Calculated properties

An O atom (neighbours Ga at 1.82 Å (which has 4 O), Ga at 1.89 Å (3 O), In at 2.06 Å (5 O); 3.01 Å from the defect) at an O vacancy (charge 0; the missing O was bonded to 2 In, 1 Ga and 1 Zn; nearest metals Ga at 1.4 Å, Zn at 1.6 Å, In at 2.5 Å, In at 2.9 Å and Ga at 3.1 Å) in low-density a-InGaZnO4 model with ρ = 5.53 g·cm⁻³ was studied in LAK on r2SCAN geometries (remark: such values missed their lab check; a learned potential made the glass), where its oxygen-17 quadrupolar coupling C_Q equals 4.77 MHz and its electric field gradient asymmetry parameter equals 0.42.

Within LAK on r2SCAN geometries, an O atom (bonded to 4 In; 3.14 Å from the defect) at an O vacancy (charge +2; the missing O was bonded to 3 In and 1 Zn; nearest metals In at 2.4 Å, In at 2.5 Å, In at 2.6 Å, Zn at 2.8 Å and In at 3.5 Å) in a-InGaZnO (In:Ga:Zn = 3:1:2) (remark: such values missed their lab check; a learned potential made the glass) is found to have an oxygen-17 quadrupolar coupling C_Q of 1.80 MHz.

Within LAK on r2SCAN geometries, an O atom (bonded to 1 In and 3 Zn; 3.19 Å from the defect) at interstitial H (charge -1; as H on metal; nearest metals Zn at 1.6 Å, Zn at 1.7 Å, Zn at 2.7 Å, Zn at 2.8 Å and In at 2.8 Å) in amorphous In-Zn-O with In:Zn = 1:5 (remark: such values missed their lab check; a learned potential made the glass; usually not the lowest form at this charge) is found to have an oxygen-17 quadrupolar coupling C_Q of -1.07 MHz.

Within HSE06 on r2SCAN geometries, an O atom (bonded to 4 In; 3.22 Å from the defect) at interstitial H (charge -1; as H on metal; nearest metals Zn at 1.7 Å, Zn at 1.7 Å, Zn at 1.8 Å, In at 2.9 Å and Zn at 3.3 Å) in a-InGaZnO (In:Ga:Zn = 5:1:6) (remark: such values missed their lab check; a learned potential made the glass; usually not the lowest form at this charge; includes a lasting rearrangement of the glass) is found to have an oxygen-17 quadrupolar coupling C_Q of -1.25 MHz.

An O atom (bonded to 1 Ga and 3 Zn at 1.85 to 2.09 Å) in amorphous Ga-Zn oxide (Ga:Zn = 1:5) (defect-free, quenched sample 1) was studied in HSE06 on r2SCAN geometries (remark: such values missed their lab check; a learned potential made the glass), where its oxygen-17 quadrupolar coupling C_Q equals 1.61 MHz.

Within r2SCAN, an O atom (bonded to 3 In and 1 Ga at 1.91 to 2.36 Å) in amorphous In-Ga oxide (In:Ga = 3:1) (defect-free, quenched sample 2) (remark: such values missed their lab check; a learned potential made the glass) is found to have an oxygen-17 quadrupolar coupling C_Q of -2.94 MHz and an electric field gradient asymmetry parameter of 0.54.

An O atom (bonded to 2 In and 2 Zn; 3.10 Å from the defect) at interstitial H (charge -1; as H on metal; nearest metals In at 1.7 Å, In at 2.1 Å, Zn at 2.9 Å, Ga at 3.0 Å and In at 3.1 Å) in a-InGaZnO (In:Ga:Zn = 4:2:3) was studied in r2SCAN (remark: such values missed their lab check; a learned potential made the glass; usually not the lowest form at this charge), where its oxygen-17 quadrupolar coupling C_Q equals 2.37 MHz and its electric field gradient asymmetry parameter equals 0.63.

An O atom (bonded to 4 Zn; 3.81 Å from the defect) at interstitial H (charge +1; as a hydroxyl; nearest metals Zn at 2.5 Å, In at 2.5 Å, Zn at 2.8 Å, In at 2.8 Å and Zn at 2.8 Å) in a-InGaZnO (In:Ga:Zn = 1:3:6) was studied in r2SCAN (remark: such values missed their lab check; a learned potential made the glass), where its oxygen-17 quadrupolar coupling C_Q equals -2.26 MHz and its electric field gradient asymmetry parameter equals 0.86.